Task: estimate the transition-state theory on r2SCAN-D4//PBE0-D3(BJ) with Lindemann falloff result for the gas-phase reaction Al(CH2CHCH2)Cl2 → Al(CH2CHCH)Cl + HCl (remark: the same calculation in ωB97M-V missed its lab check on main-group rates; the saddle lies below the separated products).
Answer: log10 of the rate constant in s⁻¹ (300 °C, in 100 Pa of N2) -7.3

Q: What does RPBE + harmonic transition-state theory on rescaled rev-vdW-DF2 geometries and vibrations give for outward diffusion of H at the Ni-terminated δ-Ni2Si(100) surface (axes b < a < c, 1.9 H atoms/nm², from its most stable site 2.15 to 4.3 Å deep to that up to 2.15 Å deep, no tunneling) (remark: not checked against measurements)?
A: The log10 of the rate constant in s⁻¹ (200 °C) is 9.4, the log10 of the rate constant in s⁻¹ (300 °C) is 10.0 and the log10 of the rate constant in s⁻¹ (400 °C) is 10.5.

Task: estimate the transition-state theory on CCSD(T)//PBE0-D3(BJ) with Lindemann falloff result for the gas-phase reaction Al(CH3)2F → Al(CH2)F + CH4 (remark: the same calculation in ωB97M-V missed its lab check on main-group rates).
Answer: log10 of the rate constant in s⁻¹ (300 °C, in 100 Pa of N2) -18.3

Task: estimate the rev-vdW-DF2 + harmonic transition-state theory result for O out-diffusion at the Al(111) surface (2.0 O atoms/nm², from its most stable site up to 2.15 Å deep to that on the surface).
Answer: log10 of the rate constant in s⁻¹ (200 °C) 2.3, log10 of the rate constant in s⁻¹ (300 °C) 4.2 and log10 of the rate constant in s⁻¹ (400 °C) 5.5